Computed values

Vanadium on the C site in 4H-silicon carbide (4H, C k site, +3 charge state, off-center V, resembling a vacancy–interstitial pair, free-carrier scattering neglected, defect concentration 1×10²⁰ cm⁻³) was studied in r2SCAN + T-matrix and Boltzmann transport (remark: this method missed its lab check on dopants that give free carriers), where its mean phonon-defect scattering rate from the mass change alone (2 THz) equals 0.15 ns⁻¹, its mean phonon-defect scattering rate from the mass change alone (3 THz) equals 0.87 ns⁻¹, its mean phonon-defect scattering rate from the mass change alone (4 THz) equals 3.5 ns⁻¹, its mean phonon-defect scattering rate from the mass change alone (6 THz) equals 40 ns⁻¹, its mean phonon-defect scattering rate from the mass change alone (8 THz) equals 110 ns⁻¹ and its mean phonon-defect scattering rate from the mass change alone (12 THz) equals 45 ns⁻¹.
Within scalar-relativistic r2SCAN, a pair of neutral B and V atoms in vacuum (energetically lowest electronic state obtained) is found to have a highest occupied orbital energy (0.35 Å apart) of -4.75 eV, a highest occupied orbital energy (0.4 Å apart) of -3.61 eV, a highest occupied orbital energy (0.45 Å apart) of -2.67 eV, a highest occupied orbital energy (0.5 Å apart) of -2.04 eV, a highest occupied orbital energy (0.6 Å apart) of -1.53 eV and a highest occupied orbital energy (0.7 Å apart) of -1.55 eV.
an unsupported 5-cation-layer HfO2 (101) slab cleaved from the tetragonal P42/nmc phase (indexed using lattice parameters 3.6, 3.6 and 5.2 Å, applied biaxial strain of -1.5%, nothing adsorbed) was studied in r2SCAN+rVV10 (remark: not checked against measurements), where its mean bond length of O bound to 3 cations (at the surface) equals 2.20 Å, its mean Bader charge of O bound to 3 cations (at the surface) equals -1.34 e, its mean bond length of O bound to 4 cations (at the surface) equals 2.18 Å and its mean Bader charge of O bound to 4 cations (at the surface) equals -1.34 e.
Within scalar-relativistic ωB97M-V, an isolated pair of neutral Fe and Sr atoms (lowest electronic state found, spin-unrestricted) (remark: unlike r2SCAN's) is found to have a net number of unpaired spins (0.5 Å apart) of 0.00, a net number of unpaired spins (0.7 Å apart) of 2 and a net number of unpaired spins (2.2 Å apart) of 4.
a freestanding (011)-oriented ZrO2 thin film 8 cation layers thick, cut from the ferroelectric orthorhombic Pca2_1 phase (polar axis along c, 3 HCl adsorbed on each surface per 38 Å² cell) was studied in r2SCAN+rVV10 (remark: not checked against measurements; includes the effect of the field from its faces' net charge; it may have no barrier to the lower form; only metastable), where its excess stress per face along the cell's 5.27 Å edge (positive if tensile) equals 0.68 N/m, its excess stress per face perpendicular to the cell's 5.27 Å edge (positive if tensile) equals -0.89 N/m and its magnitude of the shear excess stress per face along the cell's 5.27 Å edge equals 0.10 N/m.
Within scalar-relativistic CCSD(T), a pair of neutral Rb and Os atoms in vacuum (lowest-energy electronic solution found, head-on encounter, energy as E_CM) (remark: not checked against measurements; lacks spin-orbit coupling, which matters here) is found to have a distance of closest approach (at 10 eV) of 1.695 Å, a distance of closest approach (at 30 eV) of 1.458 Å and a distance of closest approach (at 100 eV) of 1.183 Å.
Within detailed balance with unit sticking on optB88-vdW//rev-vdW-DF2, HCN adsorbed on Si-terminated HfSi(210) (axes b < c < a) (remark: the same calculation in rev-vdW-DF2 missed its lab check on binding energies) is found to have a log10 of the desorption rate constant in s⁻¹ (200 °C) of -0.4, a log10 of the desorption rate constant in s⁻¹ (300 °C) of 2.6 and a log10 of the desorption rate constant in s⁻¹ (400 °C) of 4.7.
a free-standing (11-20) film of 6 cation layers cut from α (corundum, R-3c) Al2O3 (indexed on a 4.8 × 4.8 × 13.0 Å cell, at -2% biaxial strain, bare) was studied in one-shot HSE06 on r2SCAN+rVV10 orbitals and geometries (remark: not checked against measurements; the k-mesh can miss a band edge), where its ionisation energy (mean of both faces) equals 7.91 eV, its electron affinity (mean of both faces) equals 2.69 eV and its calculated band gap (counting any surface states) equals 5.22 eV.
Within B2GP-PLYP-D3(BJ)//ωB97X-D3(BJ), the reaction PdO2(g) → PdO(g) + O(g) (remark: not checked against measurements; a ground state's spin is unsure) is found to have a bond dissociation energy at 0 K of 2.34 eV.
the gas-phase ion-pair formation e⁻ + In(dmae) → In⁺ + dmae⁻ + e⁻ (dmae: 2-dimethylaminoethoxo) was studied in B2GP-PLYP-D3(BJ)//ωB97X-D3(BJ) (remark: not checked against measurements), where its thermochemical threshold energy at 0 K equals 7.93 eV.
Within optB88-vdW//rev-vdW-DF2, the reaction CH3NCCH* → CH3N* + CHC* on Al-terminated RuAl(100) (remark: the same calculation in rev-vdW-DF2 missed its lab check) is found to have an activation barrier from the adsorbed reactant of 1.16 eV.
Within RPBE, the Σ85 (13 1 0)[001] symmetric tilt grain boundary in bcc W (remark: the same calculation in r2SCAN missed its lab check) is found to have a grain boundary energy of 1.498 J/m².
Within r2SCAN, a Zn atom (neighbours O at 1.98, 2.01, 2.07, 2.23 and 2.28 Å; nearest metal Zn at 2.82 Å; 2.43 Å from the defect) at interstitial H (charge 0; as H on metal; nearest metals Zn at 1.8 Å, Ga at 2.3 Å, Zn at 2.4 Å, Ga at 2.5 Å and Ga at 3.3 Å) in a-InGaZnO4 model prepared by cooling at 270 K/ps (remark: a learned potential made the glass; the structure isn't a minimum in HSE06; the isotropic part lacks core polarization; this form is never the stable one in HSE06) is found to have an isotropic ⁶⁷Zn hyperfine coupling of -9.4 MHz, a principal ⁶⁷Zn hyperfine value (smallest in size) of -9.0 MHz, a principal ⁶⁷Zn hyperfine value (middle in size) of -9.5 MHz and a principal ⁶⁷Zn hyperfine value (largest in size) of -9.8 MHz.
Within r2SCAN with semicore states, the 36 Zn atoms in amorphous In-Zn oxide (In:Zn = 1:1) (defect-free, quenched sample 2) (remark: such values missed their lab check; a learned potential made the glass) is found to have a mean size of the quadrupole coupling C_Q of ⁶⁷Zn (over all) of 20.7 MHz, a mean size of the quadrupole coupling C_Q of ⁶⁷Zn (over the 30 bonded to 4 O) of 21.3 MHz and a mean size of the quadrupole coupling C_Q of ⁶⁷Zn (over the 6 bonded to 5 O) of 17.5 MHz.
Within rev-vdW-DF2, the elementary step *IrCl(CO)3 + *SiI3 → *Ir(CO)3 + *SiClI3 on the Si-terminated (011) surface of IrSi (b < a < c setting) (remark: this method missed its lab check; further bonds break past the saddle) is found to have an activation barrier from the separately adsorbed reactants of 1.10 eV.
the gas-phase EI fragmentation BFI2 + e⁻ → [BI2]⁺ + F + 2e⁻ was studied in B2GP-PLYP-D3(BJ)//ωB97X-D3(BJ) (remark: not checked against measurements), where its thermochemical threshold energy at 0 K equals 13.55 eV.
the reaction Al(CH2CHCH2)(N(CH3)2)2* → Al(CH2CHCH2)(N(CH3)2)* + N(CH3)2* on Al/Rh-terminated RhAl(110) was studied in rev-vdW-DF2 (remark: this method puts whole depositions too far uphill), where its reaction energy (each species adsorbed separately) equals 0.22 eV.
Within harmonic transition-state theory on optB88-vdW//rev-vdW-DF2, the reaction H2O* + I* → HI* + OH* on Al-terminated θ-CuAl2(001) (remark: the same calculation in rev-vdW-DF2 missed its lab check on barriers) is found to have a log10 of the forward rate constant in s⁻¹ (200 °C, per site at unit coverages) of 6.6, a log10 of the forward rate constant in s⁻¹ (300 °C, per site at unit coverages) of 7.6, a log10 of the forward rate constant in s⁻¹ (400 °C, per site at unit coverages) of 8.3 and a log10 of the backward rate constant in s⁻¹ (300 °C, per site at unit coverages) of 10.2.
Within rev-vdW-DF2//r2SCAN+rVV10, (dimethylamino)trimethylsilane adsorbed on unpassivated (111)-oriented CoSi2 with a terminal Si-Co-Si trilayer (A = 1.10 nm² per cell) (remark: not checked against measurements) is found to have a molecular adsorption energy (negative if bound) of -0.92 eV.
the transition state of the gas-phase oxidative addition MoCp2 + SiH2Cl2 → MoH(SiHCl2)Cp2 (on the singlet potential energy surface) was studied in ωB97X-D3(BJ) (remark: spin-contaminated), where its magnitude of the imaginary frequency equals 227 cm-1, its total Hirshfeld charge on the first reactant's atoms equals 0.08 e and its magnitude of the net spin population on the first reactant's atoms equals 0.08.
One H2O molecule in P2O5-SiO2 glass with an atomic ratio Si:P of 8:1 (model composition Si32P4O74) (energetically preferred site in one glass model, centered 1.96 Å from the nearest atom of the unperturbed network, closest approach H–O at 1.63 Å, guest at rest) was studied in r2SCAN+rVV10 (remark: the glass is a bond-switching model), where its harmonic wavenumber of the guest with the glass held still (7th highest mode) equals 370 cm-1, its harmonic wavenumber of the guest with the glass held still (8th highest mode) equals 320 cm-1 and its harmonic wavenumber of the guest with the glass held still (9th highest mode) equals 220 cm-1.
the reaction Rh(EtCp)(chd)(g) + 13 O2(g) → Rh(s) + 13 CO2(g) + 17/2 H2(g) (chd: 1,3-cyclohexadiene) was studied in ωB97M-V with measured sublimation enthalpies (remark: this method missed its lab check), where its reaction enthalpy at 298 K equals -53.82 eV.
host Hf-O bond close to the interface of an amorphous HfO2 film on amorphous In2O3 (2.0 Å into the amorphous HfO2 from interface 1, total charge 0, reaction: among the atoms of Hf-O + HF, a step that breaks In-O, In-O, In-O, In-O, In-O, Hf-O, Hf-O, Hf-F, Hf-O, Hf-O and Hf-F and forms In-O, In-O, In-O, In-O, Hf-O, Hf-O, Hf-F, Hf-F, Hf-O and Hf-O) was studied in HISS + transition-state theory with a kT/h prefactor (remark: one path at one site in one model; a more direct path may be much lower; may include a change elsewhere in the stack; not checked against measurements), where its log10 of the forward rate per second (at 125 °C) equals -5.8, its log10 of the forward rate per second (at 400 °C) equals 2.1, its log10 of the reverse rate per second (at 125 °C) equals 2.7 and its log10 of the reverse rate per second (at 400 °C) equals 7.1.
the transition state of the gas-phase ligand exchange Rh(C2H4)2(acac) + AlH3 → RhH(C2H4)2 + AlH2(acac) (singlet path, step 2 of 2; acac: acetylacetonate) was studied in ωB97X-D3(BJ), where its Rh-O distance (bond that the reaction breaks) equals 2.42 Å, its Rh-O Mayer bond order (bond that the reaction breaks) equals 0.20, its Al-H distance (bond that the reaction breaks) equals 1.77 Å, its Al-H Mayer bond order (bond that the reaction breaks) equals 0.48, its Rh-H distance (bond that the reaction forms) equals 1.67 Å and its Rh-H Mayer bond order (bond that the reaction forms) equals 0.47.